DFT results

Compound, Space group, System, Functional, Remark, Result
WVS2Se2, P-6m2, "P substituting for Se, 1 in 8", PBE+D3(BJ), doubtful, total spin moment ms of the cell 2.148 Bohr magnetons
Al2AsP, R3m, "neutral P-site vacancy (V_{P}), supercell of 28 atoms", TPSS, -, total spin moment ms of the cell 1.01 Bohr magnetons; maximum site-projected spin moment 0.057 Bohr magnetons
ilmenite-type MnNiO3, -, "neutral Mn-site vacancy (V_{Mn}), supercell of 40 atoms", DFT-PBEsol, -, total spin moment ms of the cell 7 Bohr magnetons; maximum site-projected spin moment 2.441 Bohr magnetons
S4SnTi, P3m1, "vanadium-on-Sn substitution, 1 of 4 replaced", PBE0, doubtful, total spin moment ms of the cell 1 Bohr magnetons
SnSiS4, P-4m2, "Br substituting for S (next to 2 Si), 1 in 16", r2SCAN+rVV10, doubtful, total spin moment ms of the cell 0.333 Bohr magnetons; maximum site-projected spin moment 0.053 Bohr magnetons
CdO3Sn, R32, "In-on-Sn substitution (In_{Sn}), 1 of 6 replaced", PBE+D3(BJ), -, total spin moment ms of the cell 0.999 Bohr magnetons; maximum site-projected spin moment 0.142 Bohr magnetons
BaSrCd4P4, P-1, "Ge substituting for P (site 1 of 2), 1 in 12", DFT-PBE, doubtful, total spin moment ms of the cell 0.168 Bohr magnetons; maximum site-projected spin moment 0.091 Bohr magnetons
Al2B12CN13, P1, two widely spaced dopants, rVV10, -, total spin moment ms of the cell 2 Bohr magnetons; maximum site-projected spin moment 0.245 Bohr magnetons
β-N4Sn3, -, "neutral N-site vacancy (V_{N}) (site 1 of 2), supercell of 28 atoms", DFT-r2SCAN, doubtful, total spin moment ms of the cell 0.185 Bohr magnetons; maximum site-projected spin moment 0.020 Bohr magnetons
AlGaIn2O6, R3, "Hg-on-Al substitution (Hg_{Al}), 1 of 4 replaced", DFT (LDA), -, total spin moment ms of the cell 1 Bohr magnetons; maximum site-projected spin moment 0.110 Bohr magnetons
Al2S6Zn3, R3, "N-on-S substitution (N_{S}) (site 3 of 4), 1 of 18 replaced", DFT-r2SCAN, -, total spin moment ms of the cell 1.001 Bohr magnetons; maximum site-projected spin moment 0.605 Bohr magnetons
löllingite (As2Fe), -, "Ge-on-As substitution (Ge_{As}), 1 of 16 replaced", DFT-PBEsol, doubtful, total spin moment ms of the cell 0.383 Bohr magnetons; maximum site-projected spin moment 0.088 Bohr magnetons